First-principles data

* Rb2NaSbF6 (space group Fm-3m, no. 225): DFT (r2SCAN) ω_max(Γ) without LO-TO splitting 473 1/cm
* ZrCl4 (zirconium chloride) (space group I41/amd, no. 141): r2SCAN+rVV10 ΔHf -2.09 eV/atom; vs experimental value: ZrCl4 (P2/c): formation enthalpy = -230 kcal/mol (298 K)